Computed values

Crystal, Symmetry, System, Theory, Remark, Result
the gas-phase reaction Ir(Me-amd)(chd) → Ir(chd) + Me-amd, -, "Me-amd: N,N'-dimethylacetamidinato, chd: 1,3-cyclohexadiene", r2SCAN-D4//PBE0-D3(BJ), not checked against measurements, enthalpy of bond dissociation at 298 K 452.0 kJ/mol
Mn on Mo's site in free-standing monolayer 2H-MoSe2, -, -, rev-vdW-DF2, -, ground-state charge for electron chemical potential at midgap 0.00 e
"aqueous conversion of [Pb(OH)2(H2O)2] (distorted seesaw, singlet) to [Pb(OH)2] (bent, singlet)", -, equation balanced using liquid H2O, LC-ωPBE-D3(BJ)/SMD//B3LYP-D4 with no outer waters, not checked against measurements, ΔG⦵ at 25 °C -10.4 kJ/mol
polar orthorhombic (Pca21) ZrO2 with uncompensated vacancies on 3.12% of the O sites, -, "(111) film at -2% biaxial strain, Zr32O62 cell", r2SCAN+rVV10, -, average Born effective charge of Zr 5.29 e; average Born effective charge of O -2.73 e
"AlMe3 adsorbed on hydroxylated wurtzite ZnO(0001), with 5.6 bridging OH per nm²", -, "coverage 0.92 per nm², intact", r2SCAN+rVV10, "not checked against measurements; partly dissociated, with a bond stretched by over 18%; the slab has an unscreened polarization field; counts from the monomer, though the vapour can be largely dimers; at best metastable, as a reacted form is lower in r2SCAN+rVV10; a bond of the surface opens", adsorption energy (negative if bound) -2.31 eV
silicon (100) surface in the 2×1 reconstruction with one hydrogen atom at each end of every dimer, -, "etch step (*Si)2(*SiH)SiH + HCl(g) → (*Si)(*SiH)SiHCl + *SiH (HCl breaking the Si-Si back bond; biaxially strained by +2%), periodic slab with a lateral area of 1.23 nm²", RPBE//r2SCAN+rVV10, not checked against measurements, E_ads of the reactant (negative if bound) 0.15 eV; relative energy of the product (separated reactants = 0) 0.13 eV
reaction Mo(CH3NCH2)(N(CH3)2)3* → Mo(N(CH3)2)3* + CH3NCH2* on Si-terminated Mo3Si(110), -, -, harmonic transition-state theory on RPBE//rev-vdW-DF2, -, "200 °C forward rate constant, log10(k/s⁻¹) 12.1; 300 °C forward rate constant, log10(k/s⁻¹) 12.3; 400 °C forward rate constant, log10(k/s⁻¹) 12.4; log₁₀(k_−1/s⁻¹), reverse step, per site with θ = 1 for each reacting adsorbate, T = 300 °C 3.6"
gas-phase reaction e + CCl2Br2 → CCl2Br + Br⁺ + 2e, -, -, CCSD(T)//ωB97X-D3(BJ), -, "Eth (thermochemical, 0 K) 13.93 eV"
clean Ge(001)-2×1, -, "reaction SiHCl3(g) → SiCl3* + H* (dissociative adsorption) at neighbouring atoms of two dimers in one row (bare Ge and bare Ge), 2.56 nm² cell", HSE06-D3(BJ)//r2SCAN+rVV10, r2SCAN+rVV10 missed its lab check on barriers, "Ea (relative to the adsorbed state) 0.48 eV; relative energy of the transition state (zero = separated reactants) -0.12 eV; ΔE‡_rev 1.58 eV; ΔE‡_overall, largest rise from any state to a subsequent one 0.48 eV"
the Σ9 (114)[1-10] symmetric tilt grain boundary in fcc Ir, -, -, PBEsol with spin–orbit coupling + Landauer transport, the same calculation in r2SCAN missed its lab check; a lower structure may exist, resistance-area product 0.584 fΩ m²; mean reflection coefficient for electrons 53.2 %; specific Landauer conductance (per unit area) 0.9111 ×10¹⁵ S/m²
originally bare (010) face of alpha-MoO3 with 0.8 oxygen atoms removed per square nanometer and 2 F put in place of each, -, lateral cell area of 1.29 nm², RPBE//r2SCAN+rVV10, the slab may be too thin, "change in vacuum level on surface modification, aligned to the potential in the slab interior -0.05 eV"
acetone adsorbed on bare monoclinic WO3(001), -, "non-dissociative adsorption, θ = 0.92 nm⁻²", rev-vdW-DF2//r2SCAN+rVV10, -, adsorption energy (negative if bound) -1.18 eV
monoclinic HfO2, "P2_1/c, monoclinic", "F_O-H_i, 3-fold Hf-coordinated O site, mean distance 2.08 Å, total magnetic moment 1 μB for q = +1 and 0 μB for q = 0, metastable configuration for q = 0", DD-r2SCAN + one-dimensional multiphonon theory with HSE06 coupling, "one charge is never the lowest (negative U); a lower electronic state was found; near or past the s-wave limit, so it only shows fast capture; such values missed their lab check badly, and real capture can be far faster", "direct multiphonon-emission cross section for conduction-band electron capture at 300 K, q = +1 1.3e-12 cm²"
amorphous ternary oxide containing indium and zinc in a mole ratio of 2 to 1, -, "In atom (bonded to 6 O; 2.80 Å from the defect) at interstitial H (charge +1; as a hydroxyl; nearest metals Zn at 2.3 Å, In at 2.6 Å, In at 2.7 Å, In at 2.8 Å and In at 2.8 Å)", r2SCAN, "such values missed their lab check, which had only other elements; a learned potential made the glass", ¹¹⁵In nuclear quadrupole coupling constant (C_Q) 201 MHz; EFG asymmetry parameter η 0.89
corundum (Al2O3), -, "As_Al, charge state q = 0", PBEsol (partly with r2SCAN force constants) + T-matrix, not checked against measurements, resonant frequency of phonon–defect scattering 4.8 THz
Rh, "Fm-3m, cubic", under [210] uniaxial tensile stress, RPBE, the same calculation in r2SCAN missed its lab check, ideal strength in tension (first peak of the true stress vs. strain curve) 19.4 GPa
"aqueous conversion of [CuF(H2O)5]⁺ (octahedral, doublet) to [CuF(H2O)3]⁺ (square planar, doublet)", -, equation balanced using liquid H2O, PBE0-D3(BJ)/SMD//B3LYP-D4 with no outer waters, not checked against measurements, ΔG⦵ at 25 °C 7.0 kJ/mol
gas-phase dissociation tfac⁻ → CH3C(O)CHCCF3⁻ + O, -, parent molecule: the neutral radical of the trifluoroacetylacetonato ligand, ωB97M-V//ωB97X-D3(BJ), not checked against measurements, reaction energy for dissociation at 0 K 6.23 eV
two-atom system of uncharged He and Sn in free space, -, "lowest-energy state found, with respect to the isolated atoms", scalar-relativistic Hartree-Fock, not checked against measurements, pair potential V(r) at r = 2.4 Å 0.171 eV; pair potential V(r) at r = 2.6 Å 0.091 eV
Ir on Ru's site in amorphous Ru50Ta50, -, mean over sites, RPBE on r2SCAN geometries, not checked against measurements; a learned potential made the glass; only 2 sites gave a value; sites were chosen for an easy hop of the host's atom, binding energy of the solute–V_Ru pair at neighbouring sites (positive = bound) 0.06 eV; energy barrier for hopping into an adjacent Ru vacancy 0.82 eV
two-atom system of uncharged Ti and Cs in free space, -, "lowest-energy state found, with respect to the isolated atoms", scalar-relativistic LDA, not checked against measurements, pair potential V(r) at r = 1.3 Å 54.06 eV; pair potential V(r) at r = 1.4 Å 37.03 eV; pair potential V(r) at r = 1.5 Å 25.08 eV; pair potential V(r) at r = 1.6 Å 16.71 eV; pair potential V(r) at r = 1.8 Å 6.980 eV; pair potential V(r) at r = 2 Å 2.443 eV
SiCl4 adsorbed at the bare (110) facet of IrO2, -, "non-dissociative adsorption, θ = 0.83 nm⁻²", vdW-DF2, "the thin slab distorts; at best metastable, as a reacted form is lower in r2SCAN+rVV10", shortest Cl-Ir bond length between adsorbate and surface 2.63 Å
"Ru (0001), bare", -, "methoxo(methyl)bis(methylcyclopentadienyl)hafnium adsorbed on a full inhibitor layer of ethanol (bound by EtOH → C2H5O* + ½ H2; 5.7 per nm²), lateral cell area: 1.57 nm²", optB88-vdW//r2SCAN+rVV10, not checked against measurements, ΔE_ads for the molecularly adsorbed state (negative = stable) -0.83 eV
otherwise H-covered Si(001)-2×1, -, "reaction SiH4(g) → SiH3* + H* (dissociative adsorption; SiH3 goes to the Ge atom and H to the Si atom) at the two atoms of one dimer (bare Si and bare Ge), 2.36 nm² cell", r2SCAN+rVV10, -, "ΔZPE‡ (transition state minus adsorbed state) -0.02 eV; ZPE contribution to the saddle-point energy relative to the separated reactants 0.02 eV; zero-point vibrational energy (ZPVE) correction to the adsorption energy of the reactant before it reacts 0.04 eV; ZPE contribution to the overall reaction energy, from the separated reactants to the product 0.06 eV"
single Cl-for-O substitution in an amorphous oxide with cation composition In:Ga:Zn = 1:3:6, -, "site mean, EF set to the CBM, μ values = ½E(Cl2) and ½E(O2)", HISS, a learned potential made the glass; not checked against measurements, energy of formation for charge state +1 2.23 eV
gold cluster (n = 4) on a bare TiN(100) substrate, -, non-reacted adsorption configuration, r2SCAN+rVV10, "this method missed its lab check; a larger cell may hold a lower, longer shape", energy of the heaped or upright form less the flat-lying form 1.01 eV
(0001)-oriented β-Si3N4 with 6.0 NH2 and 6.0 NH surface species per nm², -, "band of the rock of CH3 bonded to N (mixed with the antisymmetric N-C stretch of CH3 bonded to N; the 2nd highest in wavenumber of 4 such; 3 modes per cell) at the reacting site after the step N-H* + HfCp(NMe2)3 → N-Hf(C5H5)(NMe2)2* + HNMe2, lateral cell size 1.5 nm²", r2SCAN+rVV10, not checked against measurements; the product may have lower forms, infrared intensity per cell for polarization perpendicular to the surface 4.2 km/mol
gas-phase reaction e + SiH(NCO) → Si(NCO) + H⁺ + 2e, -, -, CCSD(T)//ωB97X-D3(BJ), not checked against measurements, "Eth (thermochemical, 0 K) 16.72 eV"
rutile-phase TiO2 with 1 substitutional Zr on the Ti sublattice per 8-formula-unit supercell, -, "(101)-oriented film, in-plane lattice fixed to that of RuO2, space group P1, axes as in undistorted rutile, single-domain state at 0 K, strain held fixed", LDA, "the same calculation in r2SCAN+rVV10 missed its lab check; a very soft mode makes the permittivity uncertain normal to the film; functionals disagree on whether it's polar; for one orientation of the dopants; the cell is polar, so this may be a frozen ferroelectric's response; undoped rutile TiO2 comes out much too soft", smallest principal component of the static permittivity tensor 115; median eigenvalue of the static permittivity tensor εs 141; static dielectric constant εs (largest principal component) 434
Mo2C, "Pbcn, orthorhombic", "H trapped at a vacancy of C, H at a site neighboring 6 Mo", r2SCAN, -, energy quantum of the softest of the three localised hydrogen vibrations with the host held fixed 96 meV; second-lowest of the three local vibrational mode energies of H (host atoms fixed) 114 meV; highest H vibrational frequency ħω in the rigid-lattice approximation 119 meV
Pd substituting for one Si atom at a depth of 3.1 Å in Si-terminated C54 TiSi2(111), -, indices refer to a cell with a < b < c, RPBE on rescaled rev-vdW-DF2 geometries, the same calculation in rev-vdW-DF2 missed its lab check on pure metals; the clean surface is partly reconstructed, Pd-for-Si substitution energy vs. solid palladium and silicon 0.37 eV; energy change on moving the impurity to this site from an equivalent site 4.4 Å below the surface -0.28 eV
formation of the Cl⁺ fragment ion from gaseous AlCl2Br⁺ by neutral loss of AlClBr, -, -, ωB97M-V//ωB97X-D3(BJ), not checked against measurements, reaction energy for dissociation at 0 K 7.11 eV